Crystal, Case, Method, Remark, Initial-state Bader charge of F (no core hole) [e], "Q_Bader of F (final state, incl. core-hole charge) [e]"
"fluorinated α-Al2O3(1-102) (terminal F 8.2 per nm², bridging F 8.2 per nm²)", "surface F atom (bonded to Al, and to Hf of the adsorbate; 0.1 Å below the adsorbate-free surface's top heavy atom; F-Al 1.73 Å, F-adsorbate Hf 2.19 Å) beside reacted HfCl4 (split into Cl3Hf (on F) and Cl (on Al)), at a coverage of 0.82/nm²", r2SCAN on r2SCAN+rVV10 geometries, "the surface is metastable, as it has a lower form; other products may be lower", -0.83, -0.03